Calculated properties

crystal, symmetry, system, method, remark, result
clean Ir(111) single-crystal surface, -, "ordered monolayer of the phosphonic acid C8H19O3P (R-PO(OH)2 → RPO3H* + ½ H2, R = octyl), 3.93 molecules/nm², 1 per cell", BEEF-vdW on rev-vdW-DF2 geometries, not checked against measurements; a thicker slab probably binds a little more strongly, energy of reaction per attached molecule starting from the unfunctionalised substrate and the gas (negative if downhill) -1.21 eV
amorphous In-Zn-O with In:Zn = 2:1, -, "O atom (bonded to 2 In and 2 Zn; 3.41 Å from the defect) at an O vacancy (charge +2; the missing O was bonded to 1 In and 3 Zn; nearest metals Zn at 2.0 Å, Zn at 2.0 Å, Zn at 2.3 Å, In at 2.7 Å and In at 3.3 Å)", r2SCAN meta-GGA, "not checked against measurements; a learned potential made the glass; without the cell's charged background, about 0.2 eV higher per unit of positive charge; with the core hole its sign may differ", initial-state contribution to the O 1s binding energy shift from the average over O atoms in the defect-free film 0.22 eV; initial-state O 1s core-level binding energy shift relative to the same atom in the defect-free structure 0.18 eV
"freestanding Hf0.5Zr0.5O2 membrane with (-101) faces and 5 cation layers, derived from the monoclinic P21/c polymorph", -, "alternating Hf/Zr atomic layers, clean surfaces", LDA on r2SCAN+rVV10 geometries, not checked against measurements, surface energy (mean of both faces) 1.65 J m-2; energy with respect to the bulk monoclinic (P21/c) phase 720.3 meV per cation; absolute difference in E_vac between the top and bottom surfaces 0.03 eV
(111) γ-surface point halfway along 1/6[11-2] in a random fcc Cu0.917In0.083 alloy, -, no segregation, PBEsol on r2SCAN geometries, not checked against measurements, E_GSF 132 mJ/m²
gaseous SnMe2(NMe2)2, -, -, PBE0-D3(BJ), -, "dipole moment of the molecule, μ 0.59 D; HOMO energy level -5.46 eV; calculated HOMO–LUMO gap 5.11 eV; ZPE correction to the electronic energy 616.3 kJ mol⁻¹; standard-state entropy at 298 K 521 J/(mol K); wavenumber of the strongest IR-active mode in the harmonic approximation 2943 cm^-1"
gaseous WF(NH2), -, name: amidofluorotungsten, ωB97M-V//ωB97X-D3(BJ), not checked against measurements, E(neutral) − E(anion) at the anion's equilibrium geometry 1.31 eV
reaction Mo(C6H6)2* → Mo(cyclo[CCHCHCHCHCH])(C6H6)* + H* on Mo(110) precovered with 11.4 H per nm², -, A = 1.75 nm², harmonic transition-state theory on rev-vdW-DF2, "this method missed its lab check on clean surfaces' barriers; the barrier may be too high, as the path starts above the reactants' lowest state; any barrier to entering the layer is left out; may be too fast, as any rise to the separated fragments isn't counted", "log10 of the reactive uptake coefficient at 300 °C, excluding site blocking by the layer 0.0"
the gas-phase reaction VCl3(NHMe) → VCl3 + NHMe, -, -, a collision-limit estimate on PBE0-D3(BJ), not checked against measurements, upper limit of log10 k∞ (k∞ in s⁻¹) at 200 °C -10.6; upper limit of log10 k∞ (k∞ in s⁻¹) at 300 °C -5.4; upper limit of log10 k∞ (k∞ in s⁻¹) at 400 °C -1.8
P21/c HfO2 with 6.25% of the cations replaced by Al and 6.25% by Nb, -, "coherent with the (001) plane of the polar phase at -2% biaxial strain, in its own most stable orientation, one SQS supercell (Hf28Al2Nb2O64)", r2SCAN+rVV10, -, ECN of O 3.3; average bond length of O 2.089 angstrom
gaseous MoOCl(NEt2)⁺, -, cation of: chloro(diethylamido)oxomolybdenum, ωB97M-V//ωB97X-D3(BJ), -, ground-state multiplicity 2
CH3C-covered W(110), -, A = 1.14 nm², r2SCAN+rVV10//rev-vdW-DF2, "the surface itself rearranges; at best metastable in rev-vdW-DF2; a forced packing, past saturation", "adsorbate formation energy averaged over the layer, 12.3 nm⁻², with chemical potentials set by CH4(g) and H2(g) 2.15 eV"
HfO2, "Pca2_1, #29", "H in an interstitial position, charge -1, C1 symmetry, local vibrational mode: the 2nd highest of 3", RPBE at r2SCAN's lattice, -, "harmonic mode frequency ω (96-site supercell, Brillouin zone sampled at one point) 1334 cm^-1"
zinc blende BP, -, "Si in an interstitial position, neutral charge state", PBEsol (partly with r2SCAN force constants) + T-matrix and Boltzmann transport, "the same calculation in r2SCAN missed its lab check; from a small supercell, whose images affect the defect strongly", "lattice heat conductivity for 1 × 10¹⁷ defects per cubic centimetre at room temperature 492 W m-1 K-1; lattice thermal conductivity at room temperature for a defect concentration of 1 × 10¹⁸ cm⁻³ 465 W m-1 K-1; lattice thermal conductivity (LTC) with 1 × 10^19 defects/cm^3 at room temperature 345 W m-1 K-1; κph (T = 300 K, N_def = 1 × 10²⁰ cm⁻³) 172 W m-1 K-1; κL at room temperature with 1 × 10²¹ defects/cm³ 66.2 W m-1 K-1"
antimony–bismuth neutral-atom pair in isolation, -, "lowest-energy state found, zero impact parameter, as a function of c.m. collision energy", scalar-relativistic MP2, "not checked against measurements; lacks spin-orbit coupling, which matters here", minimum approach distance at an energy of 1 eV 2.072 angstrom; minimum approach distance at an energy of 3 eV 1.990 angstrom; minimum approach distance at an energy of 10 eV 1.817 angstrom; minimum approach distance at an energy of 30 eV 1.589 angstrom; minimum approach distance at an energy of 100 eV 1.303 angstrom
Ti5Si3, "P6_3/mcm, #193", O interstitial migration, RPBE on rescaled r2SCAN geometries, not checked against measurements, migration barrier for 3D diffusion without ZPE correction 4.34 eV; ZPE-corrected 3D migration barrier (ZPE from r2SCAN) 4.33 eV
CoH(PF3)4* → CoH(PF3)3* + PF3* on Al/Co-terminated CoAl(110), -, -, RPBE//rev-vdW-DF2, "only an estimate, as no saddle converged; a reactant or product has no intact minimum; further bonds break past the saddle; the reactant is unbound in this method, so this means little", energy barrier for the surface reaction from the adsorbed initial state 2.07 eV
glassy Ga2O3, -, "Ga atom (neighbours O at 1.82, 1.84, 1.89 and 2.02 Å; nearest metal Ga at 2.77 Å; 2.45 Å from the defect) at an O vacancy (charge +2; the missing O was bonded to 3 Ga; nearest metals Ga at 2.4 Å, Ga at 2.4 Å, Ga at 3.0 Å, Ga at 3.2 Å and Ga at 3.5 Å)", HSE06 ΔSCF on r2SCAN geometries, "not checked against measurements; a learned potential made the glass; includes a lasting rearrangement of the glass; without the cell's charged background, about 0.2 eV higher per unit of positive charge", XPS chemical shift ΔEb of the Ga 2p level relative to its mean in the defect-free film 0.85 eV
α-cristobalite SiO2(101) slab terminated by 4.9 single Si–OH groups per nm² of surface, -, "etch step (*O)3Si(OCH3) + HF(g) + H2O(g) → (*O)2SiF(OCH3) + *OH + H2O(g) (HF breaking the Si-O back bond, with H2O as the proton's relay), in-plane cell area of 1.63 nm²", HSE06-D3(BJ)//r2SCAN+rVV10 with a ωB97M-V cluster correction, r2SCAN+rVV10 missed its lab check on barriers; a better way to the gas may need less, "overall activation energy (maximum energy rise from any state to any later state, desorption included) 1.66 eV"
silicon–cobalt neutral-atom pair in isolation, -, "lowest electronic state found, unrestricted calculation", scalar-relativistic r2SCAN, -, net number of unpaired spins at a separation of 0.2 Å 1; net number of unpaired spins at a separation of 0.25 Å 1; net number of unpaired spins at a separation of 0.3 Å 1; net number of unpaired spins at a separation of 0.35 Å 1; net number of unpaired spins at a separation of 0.4 Å 1; net number of unpaired spins at a separation of 0.45 Å 3
a-InGaZnO4 functionalized with OH at 6.9 groups/nm², -, "surface Ga atom (bonded to 4 O, and to N of the adsorbate; 2.3 Å below the adsorbate-free surface's top heavy atom) beside intact adsorbed aniline, 0.86 nm⁻² coverage", r2SCAN on r2SCAN+rVV10 geometries, "one small patch, and a learned potential made the glass; the surface is metastable, as it has a lower form", "Bader charge on Ga in the ground state 1.91 e; final-state partial charge on Ga from Bader analysis, including the charge of the core hole 2.26 e"
selenium–palladium neutral-atom pair in isolation, -, lowest-energy electronic state found, scalar-relativistic r2SCAN, -, energy of the second-lowest electron configuration found relative to the lowest at r = 1.4 Å 0.88 eV; energy of the second-lowest electron configuration found relative to the lowest at r = 1.5 Å 0.98 eV; energy of the second-lowest electron configuration found relative to the lowest at r = 1.6 Å 0.99 eV; energy of the second-lowest electron configuration found relative to the lowest at r = 1.8 Å 0.87 eV; energy of the second-lowest electron configuration found relative to the lowest at r = 2 Å 0.68 eV
face-centered cubic Pt, -, substitutional Ta, DFT (PBEsol), this method missed its lab check, formation energy relative to the unstrained crystal at -1.5% hydrostatic volume strain 44 meV; formation energy relative to the unstrained crystal at +1.5% hydrostatic volume strain -42 meV; E_f(ε) − E_f(0) for biaxial strain ε = -2% in the (111) plane 105 meV; E_f(ε) − E_f(0) for biaxial strain ε = +2% in the (111) plane 18 meV; change in defect formation energy at -1% strain under uniaxial stress along [100] 6 meV; change in defect formation energy at +1% strain under uniaxial stress along [100] -4 meV
substitutional N on the O site in amorphous In-Zn-O (In:Zn = 1:2), -, "in place of an O atom that had three Zn neighbors at 1.86, 1.90 and 1.90 Å, Fermi level at the bottom of the conduction band, with 1/2 N2 and 1/2 O2 as references", DD-PBE0, "a learned potential made the glass; not checked against measurements, and a related check on crystals missed; a single hole may be bound too weakly; one site in one model", ΔEf (charge 0) 4.52 eV
gaseous ReO2F3, -, name: trifluorodioxorhenium, ωB97M-V without VV10//ωB97X-D3(BJ), -, permanent dipole moment (PDM) 0.47 D